Simulation summary

| Compound | Theory | Remark | Single-path hopping rate in the most favourable direction at 25 °C [s⁻¹] | Single-path hopping rate in the most favourable direction at 100 °C [s⁻¹] | Single-path hopping rate in the most favourable direction at 250 °C [s⁻¹] | Single-path hopping rate in the most favourable direction at 400 °C [s⁻¹] |
|---|---|---|---|---|---|---|
| single W adatom on the Ru_0.75Co_0.25 top layer of Ru(0001) | transition-state theory on PBEsol | not checked against measurements; the added element's arrangement is assumed | 1.6 | 450 | 280000 | 9.7e+06 |
| single Ru adatom on the Cu_0.75Co_0.25 top layer of Cu(111) | transition-state theory on RPBE with PBEsol's prefactor | not checked against measurements; the added element's arrangement is assumed | 0.0099 | 7.0 | 12000 | 770000 |